First-principles data

compound	space group	system	theory	remark	result
rhombohedral bismuth ferrite	-	+2.4% biaxial strain in the (0001) plane, other dimensions held	PBEsol	doubtful	electron effective mass 6.19 electron masses
Ni1 Pt1 Si4 Zr2	Pm, no. 6	-1% biaxial strain in the (001) plane	r²SCAN	-	density of states within about 0.2 eV of the Fermi level 0.250 states/eV per atom
Mg4Zn3O7	Cm	-3% uniaxial strain along [001]	rigid-ion Morse (force field)	-	energy relative to the unstrained cell 7.298 meV/atom; uniaxial stress, positive in tension -8.160 GPa
Co9 Ir1 Rh2	P$\bar{6}$2m, no. 189	+0.75% biaxial strain in the (0001) plane	PBE	doubtful: the average over energy may be far from the value at the Fermi level itself, and can even change the other way	density of states within about 0.4 eV of the Fermi level 1.137 states/eV per atom